DFT results

Formula & Symmetry & Case & Method & Result & experiment \\
\hline
tellurium(IV) oxide (TeO$_2$) & P2 & - & GGA-PBEsol & enthalpy of formation -1.03 eV per atom & TeO2 (P41212): formation enthalpy = -322.6 kJ/mol (298 K) \\
As$_2$MnO$_6$ & P6$_3$/mcm & (0001) surface, slab: large & the study of adsorption in HSE06+D4 (starting from r2SCAN's structures) & energy of adsorption of hydrogen from D4-corrected HSE06 1.26 eV & - \\
AgHg$_2$Zr$_5$ & P-4m2 & - & r²SCAN & cell volume per atom 21.3 Å³ per atom & - \\
La$_2$SeTe$_4$Zr & Pnma & - & HSE & calculated smallest direct band-gap energy E$_g$,dir 1.21 eV; calculated band gap with SOC 0.94 eV & - \\
SnS & Pca21 & - & G₀W₀@r2SCAN (with r2SCAN's spin-orbit coupling added) & calculated lowest direct G₀W₀ quasiparticle gap including SOC 1.39 eV; calculated energy of the minimum direct gap above E$_g$ in G₀W₀ with SO coupling 0.00 eV & - \\
MnCr2O5 & Cmcm & - & r2SCAN+rVV10 & enthalpy of formation -2.25 eV per atom & - \\
BaBi$_2$PdRh & P2$_1$/m & (013) surface & r2SCAN+rVV10 & surface energy per unit area 0.90 J/m² & - \\
CaNiVO5 & C2/c & - & r2SCAN+U & cell volume per atom 11.8 Å³ per atom & - \\